Calculated properties

We ran r²SCAN+D3(BJ) on S_i^{0} in ZrSn3S7Se (P3m1, trigonal) (36-atom host supercell, chemical potentials taken from the elemental phases) and found that its formation energy is 1.31 eV. When H_i^{0} in Cd2HgTe3 (P3m1, trigonal) (36-atom host supercell, chemical potentials taken from the elemental phases) is calculated with PBEsol+D3(BJ) (remark: doubtful: it includes the strain energy of another functional's geometry), the formation energy is 1.13 eV. When V substituting for Nb in NbPO5 (P4/nmm) (1 in 4) is calculated with r²SCAN (remark: doubtful), the substitution energy is 2.25 eV. We ran r²SCAN on Cu_Zn in SrAu2ZnSn (I-4m2, tetragonal) (substitution level 1/5) and found that its density of states within about 0.4 eV of the Fermi level is 0.420 states/eV per atom. We ran HSE06 on the (100) surface of In3GaAlSb5 (Imm2) (9.0 Å film) and found that its surface energy is 0.46 J/m². When K_i^{0} in monoclinic Rb2KYF6 (40 atoms/cell) is calculated with HSE06, the calculated widest gap near the Fermi level is 8.123 eV and the calculated gap between filled and empty levels is 0.000 eV. When Ag_Ir (site 5 of 5) in Nb5Ir7 (Pmm2, orthorhombic) (substitution level 1/14) is calculated with MACE-MPA-0 (machine-learned potential), the substitution energy is 1.69 eV. When H_i^{0} in Cd3Zn5Se8 (Pmm2, orthorhombic) (32 atoms/cell) is calculated with r²SCAN, the calculated widest gap near the Fermi level is 0.429 eV and the calculated gap between filled and empty levels is 0.429 eV. We ran AM05 on Va_Cs^{0} in Cs2ZrO3 (Cmcm, orthorhombic) (36 atoms/cell) and found that its calculated widest gap near the Fermi level is 4.162 eV and its calculated gap between filled and empty levels is 0.000 eV. When Cu3AgO4 (Fmmm, orthorhombic) is calculated with r²SCAN, the bulk modulus is 150 GPa. We ran rev-vdW-DF2 on a sheet of WMoS2Se2 (C2/m) (3 layers) (remark: doubtful) and found that its ionization energy is 4.81 eV. When Va_N^{0} (next to 2 Hf and 4 Zr) in Hf2Zr2N3 (P-1, triclinic) (28-atom host supercell, chemical potentials taken from the elemental phases) is calculated with PBEsol, the formation energy is 3.87 eV. When Ag2HgSI2 (1 0 0) (Cmc21, orthorhombic) (13.6 Å thick) is calculated with PET-OMAD-S (machine-learned potential), the surface energy is 0.14 J/m². When HgZnSSe (Pm, monoclinic) is calculated with PBEsol, the bulk modulus is 61 GPa. When Hg_i^{0} in CdHg3ZnS5 (Cm, monoclinic) (30-atom host supercell, chemical potentials taken from the elemental phases) is calculated with MS-PBEl (remark: doubtful: it includes the strain energy of another functional's geometry), the formation energy is 1.73 eV. When Pd5Ni (1 1 0) (P4/mmm, tetragonal) (3.8 Å thick) is calculated with r²SCAN, the surface energy is 1.80 J/m². When BaRh3Ge2 (P6/mmm) is calculated with MS-B86bl (remark: doubtful), the density of states within about 0.4 eV of the Fermi level is 0.369 states/eV per atom. When ScW (0 0 1) (P4/nmm, tetragonal) (22.5 Å thick) is calculated with HSE06, the density of states within about 0.2 eV of the Fermi level is 0.581 states/eV per atom. When PtPdV6SiGe3 (Pm, monoclinic) is calculated with PET-OMat-S (machine-learned potential), the shear modulus (Hill average) is 55.38 GPa, the Young's modulus (Hill average) is 149.5 GPa, the highest zone-centre vibration of the computed cell is 375.6 cm⁻¹, the energy of mixing from PtPdV6Si4 and PtPdV6Ge4 in the Pm structure is -1.502 meV/atom, the Poisson's ratio (Hill average) is 0.350 and the longitudinal speed of sound in a polycrystal is 5.368 km/s. We ran HSEsol on SnSSe (C2/m) and found that its calculated smallest direct gap is 1.660 eV. We ran MS2 on Mg2Hg2PbGe3As8 (C2, monoclinic) (remark: doubtful: it includes the strain energy of another functional's geometry) and found that its energy of mixing from MgHgPb2As4 and MgHgGe2As4 in the I-4 structure is 10.03 meV/atom. We ran HSE06 on Bi substituting for Sb (4-fold site) in La2Ni4GeSb3 (P-4m2) (1 in 12) (remark: doubtful: it includes the strain energy of another functional's geometry) and found that its substitution energy is 0.90 eV. When Cs2MgBr4 (1 0 0) (I4/mmm, tetragonal) (10.7 Å thick) is calculated with SCAN+rVV10, the ionization energy is 5.65 eV. When CaYPt2 (1 1 0) (P4/mmm, tetragonal) (4.9 Å thick) is calculated with PET-OMat-S (machine-learned potential), the surface energy is 0.81 J/m².